Simulation summary

Calculations on Hg4Po3Te (space group Pm-3m) with PET-MAD-S 1.6 (machine-learned potential) yield an arithmetic mean of the Voigt and Reuss shear moduli of 16.86 GPa, a Young's modulus (Voigt–Reuss–Hill average) of 45.21 GPa, a highest phonon frequency at q = 0 for the cell used in the calculation of 105.3 cm-1, an energy relative to the composition-weighted average of HgPo and HgTe in their Fm-3m forms of 3.450 meV/atom, a νH of 0.340 and a vL (polycrystal) of 2.538 km/s.
With mBEEF, we obtain for neutral H in an interstitial position (H_i) in Mg3MoO6 (space group R-3) (40-atom host supercell) a total magnetic moment per cell of 0.999 Bohr magnetons and a largest local magnetic moment (spin contribution) of 0.789 Bohr magnetons.
Calculations on a Ti-for-Al substitution (Ti_Al) in MgAl2O4 spinel (space group Fd-3m) (1 out of 16) with HSE yield a theoretical maximum bandgap in the neighbourhood of the Fermi energy of 3.908 eV, a theoretical occupied-unoccupied gap of 2.276 eV, a total magnetic moment per cell of 1 Bohr magnetons and a largest local magnetic moment (spin contribution) of 0.887 Bohr magnetons.
With r²SCAN, we obtain for LaAg2Sn(10-10) surface (space group P63/mmc) (film thickness 12.4 Å) a mean density of states in a window of roughly ±0.2 eV centred on EF of 0.559 states/eV per atom.